Computed values

[GGA-PBEsol] Ca1 La2 P1 (R-3m), (11-20) surface plane, 6.0 Å thick: DOS within ~0.2 eV of EF = 1.579 states/eV per atom
[r²SCAN] Al1 Ti2 Zn1 (P4/mmm), (110) surface plane, 3.9 Å thick: DOS within ~0.2 eV of EF = 1.598 states/eV per atom
[GGA-PBEsol] Heusler ScCu2Ga (Fm-3m): DOS within ~0.2 eV of EF = 0.338 states/eV per atom, average vF = 6.148 10⁵ m/s
[r²SCAN] As1 Bi1 Ru1 (P2_1/c), (010) surface plane, 6.4 Å thick: DOS within ~0.2 eV of EF = 0.569 states/eV per atom
[HSE] Co4 In5 Ni1 (P4/mmm), (110) surface plane, 4.4 Å thick: DOS within ~0.2 eV of EF = 0.272 states/eV per atom, spin polarization near EF = 11.94 %, highest spin moment of any atom = 1.971 μB
[HSE] C1 Hf2 N1 (I4_1/amd), (001) surface plane, 9.1 Å thick: DOS within ~0.2 eV of EF = 0.130 states/eV per atom
[GGA-PBEsol] C5 Ta4 Ti1 (Immm), (010) surface plane, 4.4 Å thick (remark: doubtful): DOS within ~0.2 eV of EF = 0.449 states/eV per atom
[HSE] C2 Ge1 Nb4 Si1 (P-6m2), (11-20) surface plane, 8.0 Å thick: DOS within ~0.2 eV of EF = 0.349 states/eV per atom
[GGA-PBEsol] La8 Pd1 Sn2, (001) thin film, film thickness ~13 Å, plane indexed on the ordered lattice, Ce replacing the outermost La atoms: DOS within ~0.2 eV of EF = 1.744 states/eV per atom, spin polarization near EF = 34.15 %, highest spin moment of any atom = 0.969 μB
[r²SCAN] Ru1 V7 (I4/mmm), (100) surface plane, 4.2 Å thick: DOS within ~0.2 eV of EF = 1.663 states/eV per atom
[GGA-PBEsol] Ge1 Hf4 Si1 (P4/mcc), (101) surface plane, 10.2 Å thick: DOS within ~0.2 eV of EF = 0.655 states/eV per atom
[DFT-LDA] C3 N1 Ti2 Zr2 (R-3m), (11-20) surface plane, 6.3 Å thick: DOS within ~0.2 eV of EF = 0.452 states/eV per atom
[r²SCAN] In1 Nb2 Ti2, (010) thin film, film thickness ~11 Å, plane indexed on the ordered lattice, Al replacing the outermost In atoms (remark: doubtful: the cells may be in different spin or electronic states, so their differences needn't come from the stated change): DOS within ~0.2 eV of EF = 0.848 states/eV per atom
[r²SCAN] NbIr2Cu, (100) film, about 8 Å thick ({110} on the underlying tetragonal axes), with Ag for the outermost Cu: DOS within ~0.2 eV of EF = 0.735 states/eV per atom
[GGA-PBEsol] Cu1 Ni3 Sn3 (Cm), (010) surface plane, 8.1 Å thick: DOS within ~0.2 eV of EF = 0.630 states/eV per atom
[optB86b-vdW] Ca2 Rh1 (Fm-3m): DOS within ~0.2 eV of EF = 0.806 states/eV per atom, average vF = 3.816 10⁵ m/s
[WC] Al2 Cu1 Pt1 Ti2 (P-6m2), (11-20) surface plane, 6.5 Å thick: DOS within ~0.2 eV of EF = 1.039 states/eV per atom
[r²SCAN] HfTaSe2Te2 (Cm), sheet, 3 layers: DOS within ~0.2 eV of EF = 0.452 states/eV per atom
[GGA-PBEsol] Ag1 Al5 Co4 (P4/mmm), (110) surface plane, 4.0 Å thick: DOS within ~0.2 eV of EF = 1.328 states/eV per atom
[MS1] Mo1 Se4 Ti1 (C2/m), 2D sheet, N = 2 layers: DOS within ~0.2 eV of EF = 0.525 states/eV per atom
[GGA-PBEsol] In3 Mg1 Y4 (I4/mmm), (100) surface plane, 7.9 Å thick: DOS within ~0.2 eV of EF = 1.126 states/eV per atom
[HISS] Cu1 Ga2 Te4 (I-42m): DOS within ~0.2 eV of EF = 0.400 states/eV per atom
[r²SCAN+SOC] PdAgSn4 (P4/mmm): DOS within ~0.2 eV of EF = 0.382 states/eV per atom
[DFT-LDA] Ge2 Te3 (R-3m): DOS within ~0.2 eV of EF = 0.549 states/eV per atom
[r²SCAN] Co5 Mn6 Pt1 (Immm), (001) surface plane, 6.1 Å thick: DOS within ~0.2 eV of EF = 0.537 states/eV per atom, spin polarization near EF = -24.13 %, highest spin moment of any atom = 3.850 μB
[GGA-PBEsol] Co1 Cu2 (P2/m), (110) surface plane, 8.5 Å thick: DOS within ~0.2 eV of EF = 0.987 states/eV per atom, spin polarization near EF = -68.68 %, highest spin moment of any atom = 1.729 μB
[PBEsol+D3(BJ)] MgZnGa (P-6m2), (11-20) surface, 13.0 Å film: DOS within ~0.2 eV of EF = 0.397 states/eV per atom
[DFT-LDA] Au1 Ga1, (10-10) thin film, about 10 Å thick, with indium in place of the outermost gallium: DOS within ~0.2 eV of EF = 0.412 states/eV per atom
[BEEF-vdW] Ca1 Ga2 Mg5 (Immm), (010) surface plane, 12.6 Å thick (remark: doubtful): DOS within ~0.2 eV of EF = 0.430 states/eV per atom
[GGA-PBEsol] Al1 Ni1 (P3m1), (11-20) surface plane, 4.1 Å thick: DOS within ~0.2 eV of EF = 0.930 states/eV per atom
[DFT-LDA] Ru1 W8 (I4/mmm): DOS within ~0.2 eV of EF = 0.824 states/eV per atom
[GGA-PBEsol] Heusler TiCu2Al, (110) surface plane, 8.4 Å thick: DOS within ~0.2 eV of EF = 0.629 states/eV per atom